First-principles data

F-doped rutile GeO2 (P42/mnm) with 3.12% of the O sites substituted (2.2×10²¹ cm⁻³), periodic dopants in charge state q = 0, undoped lattice parameters from r2SCAN, w/o SOC / TASK on r²SCAN geometries (remark: the same calculation in HSE06 missed its lab check) / c-axis electron conductivity mass of the pristine host under equivalent rigid-band n-type doping: 0.505 m_0 / basal-plane (⊥ c) electron conductivity mass of the pristine host under equivalent rigid-band n-type doping: 0.595 m_0
reaction MoO2(acac)2* → MoO2(acac)* + acac* on Mo(110) precovered with 9.1 O per nm², 1.75 nm² cell, acac: acetylacetonate / rev-vdW-DF2 (remark: the barrier may be too high, as the path starts above the reactants' lowest state; DFT didn't follow the whole path) / length of the breaking Mo-O bond in the transition state: 2.10 Å / ν_imag of the transition state (magnitude, slab frozen): 122 cm-1 / net Bader charge of the adsorbate at the transition state: -1.63 e / E_ZPE(TS) − E_ZPE(IS): -0.03 eV
Ni(111) with adsorbed SiCl4 / rev-vdW-DF2 / maximum Cl–Si bond distance in the adsorbate: 2.04 Å
clean Si(100) with a buckled-dimer p(2×2) reconstruction, reaction AlMe2* → AlMe* + Me* (further dissociation; following AlMe3 → AlMe2* + Me*; the grafted Al is bonded to two Si of the surface), 1.18 nm² surface cell / r²SCAN+rVV10 / final-state C–Si bond length (new bond): 1.89 Å
monoclinic hafnium oxide, La_Hf–Si_Hf complex, charge 0, spin 1/2, about C1 symmetry, nucleus: Hf with 7 O at 2.01 to 2.27 Å, 2.14 Å from the atom with the most spin / HSE06 (remark: a lower, rearranged state exists; the isotropic part lacks core polarization) / smallest-magnitude principal value of the ¹⁷⁷Hf hyperfine tensor: -19.0 MHz / hafnium-177 hyperfine interaction tensor eigenvalue with the middle absolute value: -20.7 MHz / ¹⁷⁷Hf A-tensor eigenvalue of largest magnitude: -22.2 MHz
pristine Ta(110), ordered monolayer of the phosphonic acid C4H11O3P (R-PO(OH)2 → RPO3* + H2, R = butyl), surface density 4.35 molecules per nm², 1 in each cell / optB88-vdW on rev-vdW-DF2 geometries (remark: not checked against measurements) / ΔE_rxn per molecule (vs uncoated surface + gas, negative if favourable): -4.38 eV
amorphous indium zinc oxide with an atomic In:Zn ratio of 1:2, O atom (bonded to 1 In and 3 Zn; 2.99 Å from the defect) at an O vacancy (charge +2; the missing O was bonded to 2 In and 2 Zn; nearest metals Zn at 2.2 Å, In at 2.5 Å, Zn at 2.6 Å, In at 2.6 Å and Zn at 3.3 Å) / HSE06 on r²SCAN geometries (remark: such values missed their lab check; a learned potential made the glass) / ¹⁷O C_Q: 3.07 MHz
the reactant complex of the gas-phase oxidative addition Pt(CH3)2(CO) + HBr → PtH(CH3)2Br(CO), singlet / ωB97M-V//ωB97X-D3(BJ) (remark: not checked against measurements) / 298 K enthalpy referenced to the isolated reactants: -48.7 kJ/mol
hexagonal lanthanum oxide, Al_La–Y_La complex, charge 0, atom: Al with 4 O at 1.79 to 1.81 Å and 1 Y at 3.22 Å, part of the defect / PBEsol ΔSCF on r²SCAN geometries (remark: such values missed their lab check, which had only other elements) / Al 2p XPS chemical shift vs. Al on the La site (q = 0): -0.01 eV
Si-site vacancy in the interface region of Al2O3 on a 4H-SiC(0001) substrate, 0.8 Å into 4H-SiC from interface 1, the Si face (0001) against Al2O3, site bonded to 3 C + 1 O / HISS (remark: one site in one model; a metastable level in HSE06; the defect moves or rebonds away from this site; includes a wider rearrangement of the stack; not converged with the cell's size; the same calculation in HSE06 missed its lab check) / thermodynamic charge-state transition energy (-2/-3) measured from the valence band top of 4H-SiC: 1.34 eV
GaSe 4-layer slab, AbbA/BccB/CbbC/AccA stacking, stacking notation starts at the bottom, capitals mark anions / r²SCAN+rVV10 (remark: not checked against measurements) / share of the CBM partial charge density in layer 1 from the bottom: 19 % / share of the CBM partial charge density in layer 2 from the bottom: 31 % / share of the CBM partial charge density in layer 3 from the bottom: 31 % / share of the CBM partial charge density in layer 4 from the bottom: 19 %
the aqueous cleavage of the Si-O bond of Si(OSiH3)2F-OSiH3 (a cluster model of SiO2) by water (helped by H3PO4), 3 further explicit waters, etchant at 1 mol/L, associative path / ωB97M-V/SMD//B3LYP-D4 (remark: this method missed its lab check) / free energy of adduct intermediate IM3 with respect to the isolated reactants at 25 °C: 55.7 kJ/mol
wurtzite gallium nitride, Mn_Ga–Sc_Ga complex, charge +1, spin 3/2, about Cs symmetry, nucleus: Ga with 4 N at 1.93 to 2.01 Å, 3.15 Å from the atom with the most spin, mean of 2 alike / PBEsol on HSE06 geometries / ⁶⁹Ga quadrupolar coupling constant CQ: 20.3 MHz / net spin within the atom's Voronoi cell: 0.009 electrons
O vacancy with added N near the interface of amorphous Al2O3 on ZnO(11-20), d_int = 0.5 Å (in ZnO, from interface #1) / HISS (remark: one site in one model; shallow levels aren't counted; the defect moves or rebonds away from this site; includes a wider rearrangement of the stack; a more oxidized form may be more stable; a charge that is stable in HSE06 wasn't tried in r2SCAN; its depth differs with its charge) / equilibrium charge state with EF = E_VBM of ZnO: 5 e / stable defect charge state at EF = EC of ZnO: -1 e
vacant O site in amorphous In–Ga–Zn oxide (In:Ga:Zn = 2:1:3) / HISS (remark: a learned potential made the glass; not checked against measurements) / standard deviation across sites of the minimum activation energy for a single vacancy jump, in the +2 charge state: 0.43 eV
α-cristobalite SiO2(101) with a single-silanol density of 4.9 nm⁻², reaction O-SiH2(NHtBu)* + NH2 → O-SiH(NHtBu)* + NH3 (hydrogen abstraction by a radical; following O-H* + SiH2(NHtBu)2 → O-SiH2(NHtBu)* + tBuNH2; the grafted Si is bonded to one O of the surface), 1.63 nm² surface cell / r²SCAN+rVV10 / zero-point correction to the barrier height measured from the adsorbed reactants: -0.06 eV / change in zero-point energy from the separated reactants to the transition state: 0.02 eV / ΔZPE (separated reactants → separated products): 0.15 eV